Relaxed structures from a DFT study of the reaction O-H* + GaMe3 → O-GaMe2* + CH4 (first ligand exchange) on hydroxylated monoclinic HfO2(-111), with 2.3 terminal OH, 2.3 bridging OH and 2.3 H2O per nm²

They can include metastable forms and reference structures, such as a clean host or a free molecule. Learned potentials proposed many of the starting structures, and made any amorphous part.

A slab (C3GaH33Hf36O84), relaxed in r2SCAN+rVV10 with the first 54 atoms held:
157
Lattice="11.8704 0 0 -4.9449 11.0328 0 0 0 27.5" pbc="T T F"
H 5.781 0.335 6.001
H 0.175 4.016 6.001
H 6.436 7.677 6
H 2.74 1.61 6.149
H 3.403 8.965 6.148
O 3.085 2.509 6.249
H 2.27 3.106 6.204
H 9.008 5.277 6.155
H 8.532 6.772 6.205
O 3.746 9.864 6.249
H 2.931 10.46 6.204
O -2.521 6.178 6.25
O 6.57 0.337 6.549
O 7.226 7.679 6.548
O 0.965 4.016 6.55
H 7.351 2.435 6.778
H 1.745 6.111 6.779
H -3.86 9.795 6.774
O 7.866 3.129 7.224
O 2.26 6.805 7.224
O -3.345 10.486 7.223
O 10.631 0.476 7.784
O 5.025 4.154 7.785
O -0.58 7.831 7.784
O 4.208 0.469 7.934
O -1.397 4.146 7.936
O 4.867 7.824 7.935
Hf 9.511 2.274 8.338
Hf 3.906 5.952 8.338
Hf -1.699 9.63 8.337
Hf 3.778 2.548 8.42
Hf -1.828 6.225 8.42
Hf 4.438 9.903 8.42
O 8.237 0.675 8.486
O 2.632 4.353 8.487
O -2.974 8.031 8.483
Hf 6.253 0.118 8.597
O 1.75 1.951 8.561
Hf 0.649 3.796 8.598
O 8.016 5.628 8.565
Hf 6.913 7.473 8.598
O 2.41 9.307 8.561
Hf 0.501 0.396 8.899
Hf 6.766 4.074 8.9
Hf 1.161 7.751 8.899
O 5.815 2.093 9.198
O 0.21 5.771 9.199
O 6.476 9.449 9.198
O -0.583 2.231 9.48
O 5.682 5.909 9.48
O 0.077 9.586 9.479
O 8.479 3.11 9.806
O 2.873 6.789 9.806
O -2.731 10.466 9.805
O 3.74 2.85 10.464
O -1.867 6.53 10.457
O 4.4 10.203 10.458
O 6.619 0.172 10.847
O 1.017 3.837 10.842
O 7.279 7.517 10.836
O 0.203 0.292 11.022
O 6.473 3.969 11.024
O 0.862 7.649 11.023
Hf 5.45 1.999 11.367
Hf -0.14 5.675 11.36
Hf 6.126 9.346 11.359
O 4.201 0.413 11.597
Hf -0.264 2.293 11.615
O -1.4 4.093 11.589
Hf 6.001 5.972 11.62
O 4.866 7.768 11.602
Hf 0.393 9.654 11.63
O 9.641 1.686 11.816
Hf 8.516 3.499 11.8
O 4.045 5.358 11.817
Hf 2.903 7.16 11.808
O -1.561 9.038 11.824
Hf -2.7 10.837 11.814
Hf 8.4 0.093 12.032
Hf -2.817 7.455 12.04
Hf 2.794 3.778 12.053
O 1.769 1.804 12.396
O 8.033 5.488 12.395
O 2.428 9.161 12.386
O 7.234 1.945 12.596
O 1.63 5.616 12.567
O -3.978 9.291 12.57
O -1.103 6.59 12.937
O 5.17 10.271 12.939
O 4.519 2.908 12.96
O -0.26 2.65 13.626
O 6.019 6.327 13.633
O 0.416 10.032 13.647
O 8.84 3.558 13.925
O 3.237 7.223 13.937
O -2.37 10.893 13.95
O 2.427 3.689 14.192
O -3.177 7.356 14.193
O 3.097 11.031 14.185
Hf 1.478 1.705 14.51
Hf 7.745 5.388 14.53
Hf 2.145 9.046 14.509
Hf 7.602 1.98 14.73
O 0.226 0.15 14.837
Hf 1.993 5.65 14.806
O 0.889 7.489 14.809
Hf -3.609 9.329 14.807
O 6.512 3.816 14.884
O 0.002 5.088 14.911
O 6.272 8.777 14.921
O 5.654 1.401 15.007
Hf 4.476 3.237 15.024
Hf -1.135 6.907 14.975
Hf 5.132 10.579 14.976
Hf -1.273 3.512 15.099
Hf 4.996 7.183 15.105
Hf -0.615 10.856 15.15
O 9.581 1.638 15.497
O 4.039 5.308 15.475
O -1.565 8.967 15.463
O 3.222 1.639 15.577
O 9.483 5.299 15.638
O 3.881 8.982 15.633
O 0.373 2.641 16.195
O 6.66 6.343 16.195
O 1.073 9.916 16.186
H 0.887 3.329 16.652
H 7.176 7.028 16.653
O 1.661 5.456 16.844
H 1.597 10.494 16.753
O 7.283 1.917 16.945
O -3.919 9.153 16.854
O -0.456 6.936 17.139
O 5.816 10.623 17.145
H 6.412 2.397 17.164
O 5.009 3.153 17.166
H 0.368 6.348 17.193
H 6.644 10.038 17.188
H 11.088 0.492 17.272
H -0.136 7.839 17.275
H 5.234 4.06 17.413
H 2.406 5.391 17.447
H -3.137 9.216 17.411
H 7.946 2.116 17.612
H -0.443 10.983 17.647
H 2.772 0.455 17.691
C 3.708 0.417 18.25
H 1.984 3.461 18.714
Ga 4.267 2.232 18.874
H -1.367 10.773 19.101
C 2.836 3.489 19.397
H 3.203 4.52 19.446
H 6.616 1.425 19.674
H 6.497 3.188 19.815
C 5.947 2.25 19.937
H 2.458 3.247 20.393
H 5.73 2.154 21.003

A slab (C3GaH33Hf36O84), relaxed in r2SCAN+rVV10 with the first 54 atoms held:
157
Lattice="11.8704 0 0 -4.9449 11.0328 0 0 0 27.5" pbc="T T F"
H 5.781 0.335 6.001
H 0.175 4.016 6.001
H 6.436 7.677 6
H 2.74 1.61 6.149
H 3.403 8.965 6.148
O 3.085 2.509 6.249
H 2.27 3.106 6.204
H 9.008 5.277 6.155
H 8.532 6.772 6.205
O 3.746 9.864 6.249
H 2.931 10.46 6.204
O -2.521 6.178 6.25
O 6.57 0.337 6.549
O 7.226 7.679 6.548
O 0.965 4.016 6.55
H 7.351 2.435 6.778
H 1.745 6.111 6.779
H -3.86 9.795 6.774
O 7.866 3.129 7.224
O 2.26 6.805 7.224
O -3.345 10.486 7.223
O 10.631 0.476 7.784
O 5.025 4.154 7.785
O -0.58 7.831 7.784
O 4.208 0.469 7.934
O -1.397 4.146 7.936
O 4.867 7.824 7.935
Hf 9.511 2.274 8.338
Hf 3.906 5.952 8.338
Hf -1.699 9.63 8.337
Hf 3.778 2.548 8.42
Hf -1.828 6.225 8.42
Hf 4.438 9.903 8.42
O 8.237 0.675 8.486
O 2.632 4.353 8.487
O -2.974 8.031 8.483
Hf 6.253 0.118 8.597
O 1.75 1.951 8.561
Hf 0.649 3.796 8.598
O 8.016 5.628 8.565
Hf 6.913 7.473 8.598
O 2.41 9.307 8.561
Hf 0.501 0.396 8.899
Hf 6.766 4.074 8.9
Hf 1.161 7.751 8.899
O 5.815 2.093 9.198
O 0.21 5.771 9.199
O 6.476 9.449 9.198
O -0.583 2.231 9.48
O 5.682 5.909 9.48
O 0.077 9.586 9.479
O 8.479 3.11 9.806
O 2.873 6.789 9.806
O -2.731 10.466 9.805
O 3.743 2.861 10.464
O -1.858 6.546 10.457
O 4.407 10.218 10.453
O 6.621 0.18 10.843
O 1.021 3.843 10.841
O 7.284 7.518 10.837
O 0.204 0.296 11.023
O 6.471 3.972 11.024
O 0.859 7.649 11.025
Hf 5.453 2.001 11.36
Hf -0.139 5.674 11.358
Hf 6.129 9.348 11.355
O -1.405 4.089 11.543
O 4.197 0.413 11.57
Hf -0.265 2.3 11.614
Hf 5.997 5.978 11.623
O 4.863 7.771 11.572
Hf 0.394 9.66 11.634
O 9.651 1.69 11.844
Hf 8.518 3.506 11.8
O 4.046 5.363 11.831
Hf 2.902 7.171 11.803
Hf -2.698 10.841 11.814
O -1.55 9.032 11.858
Hf 8.399 0.098 12.027
Hf -2.815 7.449 12.042
Hf 2.792 3.784 12.055
O 1.766 1.811 12.388
O 8.027 5.494 12.39
O 2.431 9.174 12.369
O 7.236 1.954 12.593
O 1.633 5.619 12.57
O -3.973 9.293 12.565
O 5.158 10.248 12.932
O 4.509 2.892 12.959
O -1.136 6.504 12.954
O -0.224 2.749 13.623
O 6.033 6.375 13.634
O 0.442 10.103 13.64
O 8.861 3.583 13.921
O 3.265 7.252 13.923
O -2.349 10.921 13.947
O 8.047 0.014 14.178
O 2.425 3.707 14.204
O -3.169 7.372 14.199
Hf 1.49 1.719 14.499
Hf 7.757 5.405 14.52
Hf 2.151 9.058 14.494
O 0.847 7.514 14.588
O 0.219 0.16 14.729
Hf 7.611 1.997 14.724
O 6.517 3.833 14.834
Hf 2.017 5.706 14.785
Hf -3.603 9.35 14.79
O 5.672 1.418 15.048
Hf 4.485 3.251 15.006
Hf -1.114 6.932 14.981
O 6.287 8.788 14.962
Hf 5.135 10.594 14.961
Hf -1.259 3.533 15.111
O 0.078 5.11 15.135
Hf 4.995 7.201 15.117
Hf -0.601 10.879 15.155
O 4.062 5.287 15.428
O -1.561 8.99 15.439
O 9.585 1.667 15.473
O 3.219 1.661 15.591
O -2.376 5.312 15.636
O 3.893 9.013 15.62
O 0.308 2.506 16.201
O 6.653 6.326 16.206
O 1.059 9.851 16.165
O 2.016 6.42 16.736
H 7.174 6.992 16.679
H 1.585 10.298 16.836
H 0.817 2.979 16.873
O -3.871 9.303 16.85
O 7.326 2.03 16.953
H 11.15 0.64 17.117
H 0.588 6.823 17.106
O -0.377 7.17 17.092
O 5.867 10.763 17.103
H 6.456 2.522 17.167
O 5.066 3.249 17.16
H -0.278 8.131 17.166
H 6.693 10.181 17.172
H 5.281 4.172 17.349
H 2.589 6.005 17.385
H -3.081 9.321 17.398
H 4.898 0.456 17.499
H 3.106 0.284 17.649
H 8.021 2.278 17.569
H 2.235 3.824 17.612
C 4.035 0.526 18.172
C 2.324 3.425 18.629
Ga 4.047 2.442 18.753
H 1.472 2.768 18.829
H -0.745 10.83 18.969
H 2.248 4.273 19.313
H 6.267 2.362 20.08
C 5.318 2.894 20.196
H 5.535 3.966 20.223
H 4.918 2.623 21.176

A slab (C3GaH33Hf36O84), relaxed in r2SCAN+rVV10 with the first 54 atoms held:
157
Lattice="11.8704 0 0 -4.9449 11.0328 0 0 0 27.5" pbc="T T F"
H 5.781 0.335 6.001
H 0.175 4.016 6.001
H 6.436 7.677 6
H 2.74 1.61 6.149
H 3.403 8.965 6.148
O 3.085 2.509 6.249
H 2.27 3.106 6.204
H 9.008 5.277 6.155
H 8.532 6.772 6.205
O 3.746 9.864 6.249
H 2.931 10.46 6.204
O -2.521 6.178 6.25
O 6.57 0.337 6.549
O 7.226 7.679 6.548
O 0.965 4.016 6.55
H 7.351 2.435 6.778
H 1.745 6.111 6.779
H -3.86 9.795 6.774
O 7.866 3.129 7.224
O 2.26 6.805 7.224
O -3.345 10.486 7.223
O 10.631 0.476 7.784
O 5.025 4.154 7.785
O -0.58 7.831 7.784
O 4.208 0.469 7.934
O -1.397 4.146 7.936
O 4.867 7.824 7.935
Hf 9.511 2.274 8.338
Hf 3.906 5.952 8.338
Hf -1.699 9.63 8.337
Hf 3.778 2.548 8.42
Hf -1.828 6.225 8.42
Hf 4.438 9.903 8.42
O 8.237 0.675 8.486
O 2.632 4.353 8.487
O -2.974 8.031 8.483
Hf 6.253 0.118 8.597
O 1.75 1.951 8.561
Hf 0.649 3.796 8.598
O 8.016 5.628 8.565
Hf 6.913 7.473 8.598
O 2.41 9.307 8.561
Hf 0.501 0.396 8.899
Hf 6.766 4.074 8.9
Hf 1.161 7.751 8.899
O 5.815 2.093 9.198
O 0.21 5.771 9.199
O 6.476 9.449 9.198
O -0.583 2.231 9.48
O 5.682 5.909 9.48
O 0.077 9.586 9.479
O 8.479 3.11 9.806
O 2.873 6.789 9.806
O -2.731 10.466 9.805
O 3.747 2.865 10.454
O -1.861 6.546 10.465
O 4.41 10.226 10.458
O 6.624 0.165 10.836
O 1.017 3.857 10.84
O 7.288 7.522 10.843
O 0.202 0.293 11.025
O 6.469 3.974 11.023
O 0.865 7.65 11.025
Hf 5.468 1.992 11.357
Hf -0.154 5.68 11.362
Hf 6.127 9.351 11.36
O 4.862 7.767 11.545
O 4.2 0.415 11.564
Hf -0.263 2.302 11.618
O -1.409 4.092 11.562
Hf 6.002 5.979 11.619
Hf 0.393 9.658 11.622
Hf 8.508 3.491 11.81
O 4.048 5.366 11.848
Hf 2.914 7.183 11.799
O -1.557 9.041 11.843
Hf -2.701 10.848 11.806
O 9.662 1.682 11.858
Hf 8.396 0.1 12.042
Hf 2.794 3.774 12.029
Hf -2.814 7.458 12.063
O 1.77 1.818 12.375
O 8.03 5.492 12.391
O 2.426 9.174 12.383
O 7.237 1.939 12.565
O 1.633 5.63 12.588
O -3.971 9.295 12.577
O 4.491 2.882 12.938
O -1.106 6.558 12.965
O 5.135 10.192 12.955
O -0.203 2.758 13.615
O 6.046 6.428 13.628
O 0.442 10.083 13.628
O 8.854 3.576 13.935
O 3.265 7.265 13.919
O -2.347 10.946 13.927
O 8.046 0.024 14.204
O 2.435 3.695 14.184
O -3.181 7.37 14.223
Hf 1.488 1.714 14.504
Hf 7.757 5.397 14.514
Hf 2.159 9.085 14.507
O 0.188 0.176 14.614
O 6.478 3.839 14.707
Hf 2.007 5.684 14.72
Hf 7.605 2.003 14.798
O 0.908 7.515 14.776
Hf -3.584 9.385 14.795
O 5.632 1.437 14.994
Hf 4.473 3.246 14.968
O 0.065 5.107 15.046
Hf -1.124 6.926 15.019
Hf 5.151 10.612 14.984
Hf -1.258 3.528 15.096
Hf 5.012 7.214 15.117
O 6.337 8.796 15.122
Hf -0.611 10.884 15.114
O 9.656 1.651 15.435
O -1.543 8.976 15.378
O 3.977 5.344 15.467
O 3.226 1.663 15.625
O -2.377 5.308 15.644
O 3.886 8.994 15.639
O 0.347 2.558 16.2
O 6.567 6.177 16.195
O 1.029 9.949 16.197
H 0.885 3.111 16.779
O -3.602 10.028 16.755
H 1.537 10.551 16.758
O 7.365 2.036 16.854
O 1.714 5.721 16.942
H 7.086 6.565 16.919
H -0.004 8.014 17.029
O 5.204 3.436 17.1
H 5.527 4.352 17.116
O -0.404 7.131 17.11
H 6.845 10.47 17.123
O 5.894 10.849 17.095
H 10.978 0.773 17.156
H 6.04 2.869 17.179
H 0.858 6.249 17.167
H 8.146 2.029 17.412
H -2.967 9.717 17.407
H 2.412 5.909 17.575
H 8.208 7.647 17.785
H 8.573 5.903 18.024
H -1.056 9.837 18.196
C 8.61 6.896 18.476
Ga -1.375 7.355 18.919
C -1.024 9.304 19.155
H 7.982 6.9 19.37
H -0.397 5.048 19.52
H -0.038 9.498 19.584
H -1.762 9.775 19.81
C -0.356 6.039 19.982
H 0.695 6.322 20.076
H -0.754 5.939 20.995

A slab (C3GaH33Hf36O84), relaxed in r2SCAN+rVV10 with the first 54 atoms held:
157
Lattice="11.8704 0 0 -4.9449 11.0328 0 0 0 27.5" pbc="T T F"
H 5.781 0.335 6.001
H 0.175 4.016 6.002
H 6.436 7.677 6
H 2.74 1.61 6.149
H 3.403 8.965 6.148
O 3.085 2.509 6.249
H 2.27 3.106 6.204
H 9.008 5.277 6.155
O -2.521 6.178 6.25
H 8.532 6.772 6.204
O 3.746 9.864 6.249
H 2.93 10.46 6.204
O 6.57 0.337 6.549
O 7.226 7.679 6.548
O 0.964 4.016 6.55
H 7.351 2.435 6.778
H 1.745 6.111 6.779
H -3.86 9.795 6.774
O 7.866 3.129 7.224
O 2.26 6.805 7.224
O -3.345 10.486 7.223
O 10.631 0.476 7.784
O 5.026 4.154 7.785
O -0.58 7.831 7.784
O 4.208 0.469 7.934
O -1.398 4.146 7.936
O 4.867 7.824 7.936
Hf 9.511 2.274 8.338
Hf 3.906 5.952 8.338
Hf -1.699 9.63 8.337
Hf 3.778 2.548 8.42
Hf -1.828 6.225 8.42
Hf 4.438 9.903 8.42
O 8.237 0.675 8.486
O 2.632 4.353 8.487
O -2.974 8.031 8.483
Hf 6.253 0.118 8.598
O 1.75 1.951 8.561
Hf 0.649 3.796 8.598
O 8.016 5.628 8.565
Hf 6.913 7.473 8.598
O 2.41 9.307 8.561
Hf 0.501 0.396 8.9
Hf 6.766 4.074 8.9
Hf 1.161 7.751 8.899
O 5.815 2.093 9.198
O 0.21 5.771 9.199
O 6.476 9.449 9.198
O -0.583 2.231 9.48
O 5.682 5.909 9.48
O 0.077 9.586 9.479
O 8.479 3.11 9.806
O 2.873 6.789 9.806
O -2.731 10.466 9.805
O 3.742 2.85 10.463
O -1.868 6.527 10.46
O 4.398 10.201 10.458
O 6.62 0.173 10.839
O 1.013 3.837 10.84
O 7.281 7.512 10.839
O 0.204 0.292 11.022
O 6.473 3.967 11.025
O 0.861 7.648 11.021
Hf 5.461 1.994 11.36
Hf -0.146 5.673 11.36
Hf 6.124 9.348 11.357
O 4.203 0.416 11.594
Hf -0.266 2.292 11.616
O -1.404 4.092 11.606
Hf 6.004 5.969 11.621
O 4.87 7.767 11.61
Hf 0.394 9.651 11.618
O 9.64 1.687 11.817
Hf 8.508 3.487 11.816
O 4.043 5.359 11.814
Hf 2.904 7.166 11.807
O -1.56 9.037 11.823
Hf -2.7 10.838 11.812
Hf 8.392 0.102 12.038
Hf 2.788 3.78 12.04
Hf -2.817 7.452 12.045
O 1.772 1.803 12.394
O 8.037 5.478 12.409
O 2.425 9.166 12.382
O 7.22 1.94 12.604
O 1.63 5.616 12.564
O -3.975 9.29 12.57
O -1.095 6.599 12.94
O 5.174 10.282 12.931
O 4.525 2.922 12.955
O -0.249 2.651 13.624
O 6.022 6.299 13.636
O 0.419 10.04 13.63
O 3.229 7.237 13.928
O -2.365 10.895 13.944
O 8.807 3.542 13.957
O 8.043 -0.001 14.18
O 2.427 3.679 14.182
O -3.172 7.352 14.197
Hf 1.48 1.703 14.518
Hf 2.147 9.058 14.514
Hf 7.74 5.375 14.552
O 0.241 0.141 14.849
Hf 7.581 1.957 14.817
Hf 1.993 5.654 14.788
O 0.893 7.497 14.825
Hf -3.608 9.324 14.802
O 0.004 5.094 14.903
O 6.275 8.773 14.886
O 5.617 1.428 15.015
Hf 4.459 3.24 14.983
O 6.509 3.805 15.015
Hf -1.131 6.903 14.977
Hf 5.14 10.577 14.962
Hf -1.27 3.508 15.094
Hf 4.995 7.186 15.091
Hf -0.607 10.845 15.123
O 4.036 5.319 15.419
O 9.659 1.623 15.463
O -1.565 8.977 15.483
O 3.216 1.63 15.621
O 9.49 5.304 15.639
O 3.889 8.984 15.627
O 0.386 2.661 16.19
O 6.651 6.363 16.198
O 1.065 9.955 16.173
H 0.902 3.362 16.626
H 7.16 7.065 16.642
H 1.602 10.626 16.632
O 1.688 5.392 16.83
O -3.944 9.083 16.845
O 7.51 1.379 16.884
H 8.45 1.256 17.081
O -0.426 6.928 17.145
O 5.816 10.61 17.142
O 4.628 3.427 17.237
H 0.381 6.326 17.196
H 6.616 9.996 17.196
H 11.128 0.465 17.259
H -0.078 7.824 17.265
H 2.481 5.346 17.373
H -3.167 9.086 17.411
H 5.31 4.065 17.493
H 4.242 0.91 17.751
H 4.809 2.618 17.752
H 7.21 3.983 18.305
C 4.89 0.68 18.608
H 0.085 10.628 18.611
Ga 6.749 1.465 18.783
H 3.071 10.274 19.111
C 6.946 3.404 19.198
H 4.303 0.927 19.498
C 7.993 0.198 19.641
H 9.016 0.583 19.671
H 6.058 3.855 19.651
H 7.765 3.546 19.907
H 2.749 11.029 20.673

A slab (C2GaH29Hf36O84), relaxed in r2SCAN+rVV10 with the first 54 atoms held:
152
Lattice="11.8704 0 0 -4.9449 11.0328 0 0 0 27.5" pbc="T T F"
H 5.781 0.335 6.001
H 0.175 4.016 6.001
H 6.436 7.677 6
H 2.74 1.61 6.149
H 3.403 8.965 6.148
O 3.085 2.509 6.249
H 2.27 3.106 6.204
H 9.008 5.277 6.155
H 8.532 6.772 6.205
O 3.746 9.864 6.249
H 2.931 10.46 6.204
O -2.521 6.178 6.25
O 6.57 0.337 6.549
O 7.226 7.679 6.548
O 0.965 4.016 6.55
H 7.351 2.435 6.778
H 1.745 6.111 6.779
H -3.86 9.795 6.774
O 7.866 3.129 7.224
O 2.26 6.805 7.224
O -3.345 10.486 7.223
O 10.631 0.476 7.784
O 5.025 4.154 7.785
O -0.58 7.831 7.784
O 4.208 0.469 7.934
O -1.397 4.146 7.936
O 4.867 7.824 7.935
Hf 9.511 2.274 8.338
Hf 3.906 5.952 8.338
Hf -1.699 9.63 8.337
Hf 3.778 2.548 8.42
Hf -1.828 6.225 8.42
Hf 4.438 9.903 8.42
O 8.237 0.675 8.486
O 2.632 4.353 8.487
O -2.974 8.031 8.483
Hf 6.253 0.118 8.597
O 1.75 1.951 8.561
Hf 0.649 3.796 8.598
O 8.016 5.628 8.565
Hf 6.913 7.473 8.598
O 2.41 9.307 8.561
Hf 0.501 0.396 8.899
Hf 6.766 4.074 8.9
Hf 1.161 7.751 8.899
O 5.815 2.093 9.198
O 0.21 5.771 9.199
O 6.476 9.449 9.198
O -0.583 2.231 9.48
O 5.682 5.909 9.48
O 0.077 9.586 9.479
O 8.479 3.11 9.806
O 2.873 6.789 9.806
O -2.731 10.466 9.805
O 3.74 2.853 10.464
O -1.866 6.528 10.46
O 4.401 10.205 10.458
O 6.619 0.171 10.841
O 1.016 3.838 10.843
O 7.281 7.516 10.838
O 0.205 0.293 11.022
O 6.473 3.969 11.025
O 0.863 7.647 11.022
Hf 5.453 1.999 11.369
Hf -0.142 5.672 11.36
Hf 6.124 9.348 11.359
O 4.201 0.414 11.594
Hf -0.264 2.294 11.617
O -1.401 4.092 11.598
Hf 6.002 5.971 11.618
O 4.866 7.769 11.601
Hf 0.394 9.652 11.617
O 9.643 1.686 11.817
Hf 8.511 3.49 11.808
O 4.045 5.361 11.82
Hf 2.904 7.163 11.807
O -1.562 9.038 11.822
Hf -2.701 10.84 11.812
Hf 8.394 0.1 12.034
Hf -2.816 7.455 12.041
Hf 2.797 3.776 12.053
O 1.77 1.804 12.399
O 8.037 5.484 12.399
O 2.427 9.165 12.382
O 7.228 1.94 12.595
O 1.631 5.614 12.572
O -3.978 9.292 12.572
O -1.097 6.595 12.942
O 5.171 10.277 12.939
O 4.515 2.911 12.959
O -0.253 2.651 13.629
O 6.027 6.33 13.629
O 0.418 10.03 13.63
O 8.832 3.549 13.938
O 3.23 7.238 13.93
O -2.37 10.894 13.944
O 8.039 0.002 14.183
O 2.429 3.678 14.203
O -3.171 7.358 14.196
Hf 1.482 1.704 14.522
Hf 7.744 5.382 14.531
Hf 2.145 9.056 14.509
O 0.232 0.148 14.849
Hf 7.584 1.971 14.776
Hf 1.992 5.654 14.795
O 0.892 7.497 14.829
Hf -3.612 9.328 14.805
O 6.51 3.813 14.894
O 0.003 5.093 14.916
O 6.273 8.78 14.913
O 5.622 1.416 14.993
Hf 4.464 3.234 15.031
Hf -1.133 6.904 14.976
Hf 5.133 10.583 14.97
Hf -1.273 3.509 15.098
Hf 4.993 7.189 15.089
Hf -0.611 10.848 15.119
O 4.031 5.33 15.445
O 9.617 1.634 15.491
O -1.567 8.977 15.484
O 3.213 1.616 15.628
O 9.484 5.305 15.639
O 3.883 8.989 15.631
O 0.377 2.65 16.199
O 6.645 6.341 16.197
O 1.063 9.95 16.177
H 0.895 3.347 16.639
H 7.159 7.034 16.646
H 1.587 10.615 16.649
O 1.681 5.408 16.843
O 7.371 1.586 16.899
O -3.933 9.113 16.854
O 4.961 3.366 17.146
O -0.432 6.938 17.149
H 11.134 0.495 17.236
H 5.329 4.256 17.234
H 0.379 6.339 17.198
H 6.63 10.027 17.199
O 5.824 10.635 17.152
H 8.25 1.567 17.297
H -0.088 7.837 17.252
H 2.477 5.378 17.382
H -3.145 9.119 17.406
H 4.003 0.562 17.778
Ga 5.983 2.138 18.207
C 4.775 0.628 18.553
H 0.335 10.699 18.647
H 7.492 4.043 18.979
H 4.241 0.815 19.488
C 7.019 3.198 19.487
H 7.808 2.606 19.956
H 6.389 3.595 20.285

A slab (C2GaH29Hf36O84), relaxed in r2SCAN+rVV10 with the first 54 atoms held:
152
Lattice="11.8704 0 0 -4.9449 11.0328 0 0 0 27.5" pbc="T T F"
H 5.781 0.335 6.001
H 0.175 4.016 6.001
H 6.436 7.677 6
H 2.74 1.61 6.149
H 3.403 8.965 6.148
O 3.085 2.509 6.249
H 2.27 3.106 6.204
H 9.008 5.277 6.155
H 8.532 6.772 6.205
O 3.746 9.864 6.249
H 2.931 10.46 6.204
O -2.521 6.178 6.25
O 6.57 0.337 6.549
O 7.226 7.679 6.548
O 0.965 4.016 6.55
H 7.351 2.435 6.778
H 1.745 6.111 6.779
H -3.86 9.795 6.774
O 7.866 3.129 7.224
O 2.26 6.805 7.224
O -3.345 10.486 7.223
O 10.631 0.476 7.784
O 5.025 4.154 7.785
O -0.58 7.831 7.784
O 4.208 0.469 7.934
O -1.397 4.146 7.936
O 4.867 7.824 7.935
Hf 9.511 2.274 8.338
Hf 3.906 5.952 8.338
Hf -1.699 9.63 8.337
Hf 3.778 2.548 8.42
Hf -1.828 6.225 8.42
Hf 4.438 9.903 8.42
O 8.237 0.675 8.486
O 2.632 4.353 8.487
O -2.974 8.031 8.483
Hf 6.253 0.118 8.597
O 1.75 1.951 8.561
Hf 0.649 3.796 8.598
O 8.016 5.628 8.565
Hf 6.913 7.473 8.598
O 2.41 9.307 8.561
Hf 0.501 0.396 8.899
Hf 6.766 4.074 8.9
Hf 1.161 7.751 8.899
O 5.815 2.093 9.198
O 0.21 5.771 9.199
O 6.476 9.449 9.198
O -0.583 2.231 9.48
O 5.682 5.909 9.48
O 0.077 9.586 9.479
O 8.479 3.11 9.806
O 2.873 6.789 9.806
O -2.731 10.466 9.805
O 3.738 2.847 10.465
O -1.867 6.526 10.459
O 4.399 10.2 10.461
O 6.617 0.17 10.842
O 1.016 3.836 10.845
O 7.279 7.518 10.838
O 0.205 0.293 11.022
O 6.472 3.966 11.024
O 0.862 7.647 11.021
Hf 5.453 1.998 11.368
Hf -0.142 5.672 11.36
Hf 6.123 9.348 11.361
O 4.201 0.414 11.602
Hf -0.263 2.293 11.619
O -1.399 4.092 11.604
Hf 6.003 5.967 11.615
O 4.868 7.769 11.611
Hf 0.393 9.651 11.617
O 9.641 1.685 11.809
Hf 8.514 3.489 11.809
O 4.043 5.359 11.814
Hf 2.904 7.162 11.805
O -1.564 9.039 11.819
Hf -2.702 10.841 11.813
Hf 8.394 0.099 12.036
Hf -2.817 7.455 12.04
Hf 2.797 3.772 12.055
O 1.766 1.802 12.409
O 8.039 5.483 12.395
O 2.425 9.164 12.383
O 7.229 1.936 12.595
O 1.631 5.615 12.571
O -3.979 9.294 12.575
O -1.095 6.602 12.937
O 5.178 10.29 12.943
O 4.519 2.914 12.959
O -0.265 2.626 13.634
O 6.022 6.301 13.626
O 0.41 10.02 13.632
O 8.83 3.549 13.937
O 3.227 7.239 13.929
O -2.389 10.89 13.952
O 2.428 3.676 14.2
O -3.173 7.352 14.192
O 3.092 11.024 14.185
Hf 1.471 1.704 14.541
Hf 7.745 5.373 14.53
Hf 2.143 9.055 14.511
Hf 7.584 1.966 14.772
Hf 1.987 5.652 14.791
O 0.89 7.496 14.838
Hf -3.62 9.32 14.805
O 0.228 0.138 14.933
O 6.513 3.806 14.905
O -0.004 5.097 14.894
O 6.265 8.764 14.867
O 5.62 1.408 14.99
Hf 4.463 3.23 15.031
Hf -1.137 6.901 14.973
Hf 5.142 10.594 14.977
Hf -1.271 3.504 15.106
Hf 4.992 7.18 15.074
Hf -0.618 10.845 15.117
O 4.027 5.325 15.445
O 9.609 1.63 15.474
O -1.578 8.976 15.49
O 3.214 1.618 15.626
O 9.485 5.301 15.641
O 3.876 8.981 15.655
O 0.403 2.699 16.178
O 6.643 6.346 16.194
O 1.059 9.951 16.178
H 0.912 3.407 16.612
H 7.165 7.049 16.621
H 1.578 10.633 16.632
O 1.671 5.391 16.837
O 7.374 1.553 16.895
O -3.963 9.034 16.851
O 4.971 3.358 17.149
O -0.439 6.933 17.15
H 5.358 4.24 17.232
H 0.369 6.332 17.199
H -0.093 7.832 17.248
H 6.609 9.898 17.197
O 5.709 10.373 17.186
H 8.254 1.566 17.291
H 2.467 5.345 17.374
H -3.181 9.069 17.41
H 5.083 9.746 17.564
H 3.963 0.574 17.772
Ga 5.98 2.107 18.197
C 4.75 0.611 18.534
H 0.294 10.672 18.601
H 7.54 3.959 19.001
H 4.236 0.791 19.482
C 7.047 3.116 19.492
H 7.824 2.489 19.937
H 6.435 3.51 20.306
